DFT results

Crystal & Symmetry & Case & Method & Remark & Result & lab value \\
\hline
V₂O₅ & Fdd2 & - & GGA-PBEsol & - & length of lattice vector b 20.05 angstrom; ρ_calc 2.060 g cm⁻³; mean nearest-neighbour (NN) spacing 1.659 angstrom & V2O5 (orthorhombic, Pmmn): density = 3.35 g/cm³ (theoretical density) \\
RbBeCl₃ & Cmc2₁ & +0.8% strain applied along the [001] axis & r²SCAN & doubtful: two programs disagree under PBEsol & length of lattice vector b 13.53 angstrom & - \\
CsMgBeCl5 & P1 & - & HSE & - & length of lattice vector b 6.083 angstrom; c lattice constant 7.997 angstrom; ρ_calc 2.311 g cm⁻³; mean nearest-neighbour (NN) spacing 2.282 angstrom & - \\
Cu₃In₂ & C2/m & - & GGA-PBEsol & - & length of lattice vector b 4.275 angstrom; average In-site bond length (12 nearest neighbors) 2.878 angstrom & - \\
W₂OF₈ & C2/m & +3.6% equibiaxial strain in (001) & r2SCAN+rVV10 & - & length of lattice vector b 9.001 angstrom; c lattice constant 6.478 angstrom; ρ_calc 5.013 g cm⁻³; mean nearest-neighbour (NN) spacing 1.882 angstrom; maximum distance from F to its first-shell neighbors 2.088 angstrom; strain along the (001) plane normal -0.696 % & - \\
Li2SiS3 & Cc & - & HSE & doubtful: two programs disagree under PBEsol & length of lattice vector b 11.88 angstrom & - \\
CN₂OS₂ & P2₁2₁2₁ & - & r2SCAN+D3(BJ) & - & length of lattice vector b 9.387 angstrom; c lattice constant 10.47 angstrom; ρ_calc 1.906 g cm⁻³; mean nearest-neighbour (NN) spacing 1.408 angstrom; minimum distance from O to its nearest neighbors 1.465 angstrom; maximum distance from O to its first-shell neighbors 1.465 angstrom & - \\
WOF₃ & Cmcm & - & r2SCAN+rVV10 & - & length of lattice vector b 5.514 angstrom; c lattice constant 5.498 angstrom; ρ_calc 6.923 g cm⁻³; mean nearest-neighbour (NN) spacing 1.892 angstrom; average F nearest-neighbor distance 1.925 angstrom & - \\